DFT results

crystal & space group & method & resistivity times mean free path along worst axis [×10⁻¹⁶ Ω m²] \\
\hline
ZrPdIn & No. 194 & r²SCAN & 29.0 \\